compound	space group	functional	mean electron effective mass [m_e]
CsOsF₆	R3̄m, No. 166	LDA	3.37